DFT results

rev-vdW-DF2 run on a-InGaZnO4 (6.9 OH/nm²), band of the O-C stretch of CH bonded to two C and O (mixed with the C-C stretch of CH3 bonded to C; one mode per cell) at the reacting site before the step O-AlMe(OiPr)* + H2O → O-Al(OH)(OiPr)* + CH4 (earlier: AlMe2(OiPr) monomer binds at O-H and loses Me as CH4), 1.2 nm² per periodic cell (remark: such values missed their lab check in r2SCAN+rVV10; one small patch, and a learned potential made the glass) finished: harmonic vibrational wavenumber ν̃ = 925 cm^-1
r2SCAN+rVV10 run on perovskite CaTiO3 with 3 Ca replaced by Nd and 3 Ti by Al in a supercell of 8 formula units, single quasirandom supercell with P1 symmetry at zero stress, pseudocubic axes a, b, c from shortest to longest (remark: not checked against measurements; the perovskite cell's tilts and polarity may come from its cation order; the cell is polar, so this may be a frozen ferroelectric's response; includes local shifts around the defects) finished: polarization estimated from nominal ionic charges = 5.9 μC/cm²
PBEsol ΔSCF on r2SCAN+rVV10 geometries run on amorphous SiO2 with 4.1 F atoms/nm², N atom (bonded to H, C and N) of intact adsorbed 1,2,4-triazole, coverage 0.69 × 10¹⁴ cm⁻² (remark: not checked against measurements; one small patch, and a learned potential made the glass; the surface is metastable, as it has a lower form) finished: core-level N 1s binding-energy shift (relative to N bonded to H, C and N in gaseous triazole) = 0.79 eV
LAK on r2SCAN geometries run on amorphous In-Ga oxide (In:Ga = 1:5), In atom (neighbours O at 2.09, 2.14, 2.20, 2.26, 2.31 and 2.33 Å; H at 2.17 Å; nearest metal Ga at 2.92 Å; 2.17 Å from the defect) at an O vacancy with one H 3.3 Å away (charge 0; as H on metal; the missing O was bonded to 3 Ga; the metals nearest to the vacant site are Ga at 1.4 Å, Ga at 1.8 Å, Ga at 2.2 Å, Ga at 3.2 Å and Ga at 3.6 Å) (remark: a learned potential made the glass; this form is never the stable one in HSE06) finished: s-orbital spin population in the atom's PAW sphere = 0.003 electrons, p contribution to the atom's net spin in its projector augmented-wave (PAW) sphere = 0.002 electrons, d-orbital spin population in the atom's PAW sphere = 0.001 electrons
HSE06 run on interstitial H atom near the interface of a Si3N4 layer on Si(001), depth 1.5 Å in amorphous Si3N4 measured from interface 2, 1 N bonds in the +1 charge state, 1 Si bonds in the -1 charge state, EF at VBM(Si), chemical potential from isolated H2 (remark: one site in one model; not checked against measurements) finished: formation energy (q = +1) = -1.21 eV
r2SCAN on r2SCAN+rVV10 geometries run on GaN(10-10) (clean surface), F atom (bonded to Si; one of 2 alike) of intact adsorbed SiF4, coverage 1.01 × 10¹⁴ cm⁻² (remark: partly dissociated, with a bond stretched by over 18%) finished: Bader charge on F in the ground state = -0.83 e, Q_Bader of F (final state, incl. core-hole charge) = 0.00 e, adsorbate Bader electron gain in the core-hole state (overstates charge transfer) = 0.18
rev-vdW-DF2 run on reaction AlH(CH3)2* → AlH(CH3)* + CH3* on the Al/Ir termination of IrAl(110) precovered by Cl at 7.8 per nm², slab cell with a surface area of 1.02 nm² (remark: this method missed its lab check on clean surfaces' barriers; the saddle has no imaginary mode on a rigid slab; the surface itself rearranges; the layer rearranges into a higher form than its reference, and a lower one may exist; the barrier may be too low, as DFT didn't follow the whole path; it binds differently on the clean surface) finished: change in transition-state energy from the clean surface, with both energies relative to the gas = 1.50 eV
RPBE//r2SCAN+rVV10 run on uncovered GaSb (110) crystal face, etch step *SbH + HBr(g) → Br (on 1 Ga) + *SbH-H (HBr splitting its H-Br bond; once the site has reacted with 1 HBr), A_cell = 1.58 nm² (remark: not checked against measurements) finished: adsorption energy E_ads before reaction (negative = exothermic) = -0.18 eV, E_rxn (product minus isolated reactants) = -0.13 eV